DFT results

Task: estimate the r²SCAN+rVV10 result for a free-standing (001) film of 8 cation layers cut from polar orthorhombic (Pca21) HfO2 (polar axis c, with 2 H2O taken up on each face and 1 × (H⁺ taken off on the positive face and H⁺ added on the negative face) per 26 Å² cell) (remark: not checked against measurements; sensitive to the arrangement of H).
Answer: vacuum level at the polarization's positive face minus that at its negative face 0.90 eV